Computed values

PBE0@PBE gives a sheet of Bi2Te2S an EA of 4.4 eV.

GGA-PBEsol gives a (11-20)-oriented surface of CIn<sub>2</sub>S (#160) (film 3.8 angstroms in thickness) an IP of 5.2 eV.

rSCAN gives Ta<sub>4</sub>Fe<sub>4</sub>Bi<sub>3</sub>Sb (tantalum iron bismuth antimonide) (#215) a m<sub>e</sub>* of 0.38 m0.

SevenNet-l3i5 (machine-learned potential) predicts that the (11-20) surface of AlB2-type ZrB2 (P6/mmm) (6.3 Å film) has a surface energy of 2.4 J m-2.

GGA-PBE predicts that a (11-20)-oriented surface of ScAgS<sub>2</sub> (scandium silver sulfide) (#160) (film 5.5 angstroms in thickness) has an EA of 4.1 eV.

DFT-LDA gives MnS<sub>2</sub> (manganese disulfide) (#2) (remark: doubtful: the gap is so narrow that the bands may be inverted) a m<sub>e</sub>* of 5.22 m0.

HSE03 predicts that an ultrathin sheet of SeTeW (#186) (layer count 3) (remark: doubtful) has an EA of 3.2 eV.

HSEsol gives In<sub>2</sub>MnFeO<sub>6</sub> (indium manganese iron oxide) (#187) (remark: not the ground state) a largest local spin magnetic moment μ<sub>spin</sub> of 3.957 μ_B.